DFT results

r2SCAN meta-GGA predicts that orthorhombic NPdTi2 (#63) has an interband ε2 (0.5 eV) of 52, an interband ε2 (0.75 eV) of 44, an interband ε2 (1 eV) of 36, an interband ε2 (1.25 eV) of 28, an interband ε2 (1.5 eV) of 32 and an interband ε2 (2 eV) of 21. r2SCAN meta-GGA gives orthorhombic Ca4Ga3Pt (#25) an interband ε2 (0.5 eV) of 44, an interband ε2 (0.75 eV) of 41, an interband ε2 (1 eV) of 31, an interband ε2 (1.25 eV) of 20, an interband ε2 (1.5 eV) of 14 and an interband ε2 (2 eV) of 12. r2SCAN meta-GGA gives tetragonal Ca2Cu3Ge4Pt (#115) an interband ε2 (0.5 eV) of 52, an interband ε2 (0.75 eV) of 46, an interband ε2 (1 eV) of 29, an interband ε2 (1.25 eV) of 29, an interband ε2 (1.5 eV) of 19 and an interband ε2 (2 eV) of 9.1. r2SCAN meta-GGA predicts that LuPtAs (P63/mmc) has an interband ε2 (0.5 eV) of 10, an interband ε2 (0.75 eV) of 34, an interband ε2 (1 eV) of 28, an interband ε2 (1.25 eV) of 18, an interband ε2 (1.5 eV) of 19 and an interband ε2 (2 eV) of 15. r2SCAN meta-GGA gives hexagonal AuLaZn (#187) an interband ε2 (3 eV) of 6.4 and an interband ε2 (5 eV) of 6.6. r2SCAN meta-GGA gives Ni2Al9 (P21/c) an interband ε2 (0.5 eV) of 112, an interband ε2 (0.75 eV) of 78, an interband ε2 (1 eV) of 66, an interband ε2 (1.25 eV) of 55, an interband ε2 (1.5 eV) of 47 and an interband ε2 (2 eV) of 40. r2SCAN meta-GGA gives tetragonal Hf4MoPd (#123) an interband ε2 (3 eV) of 16 and an interband ε2 (5 eV) of 11. r2SCAN meta-GGA gives Pt2AgGa2 (P4/mbm) an interband ε2 (0.5 eV) of 28, an interband ε2 (0.75 eV) of 25, an interband ε2 (1 eV) of 22, an interband ε2 (1.25 eV) of 24, an interband ε2 (1.5 eV) of 22 and an interband ε2 (2 eV) of 18. r2SCAN meta-GGA predicts that tetragonal MgPtRhSn (#119) has an interband ε2 (3 eV) of 13 and an interband ε2 (5 eV) of 8.0. r2SCAN meta-GGA predicts that orthorhombic Ga3MgSr (#63) has an interband ε2 (0.5 eV) of 43, an interband ε2 (0.75 eV) of 23, an interband ε2 (1 eV) of 18, an interband ε2 (1.25 eV) of 14, an interband ε2 (1.5 eV) of 16 and an interband ε2 (2 eV) of 17. r2SCAN meta-GGA gives La2B3Cl (P-6m2) an interband ε2 (3 eV) of 8.9 and an interband ε2 (5 eV) of 5.3. r2SCAN meta-GGA predicts that orthorhombic IrSr3Zn (#59) has an interband ε2 (3 eV) of 9.3 and an interband ε2 (5 eV) of 2.7.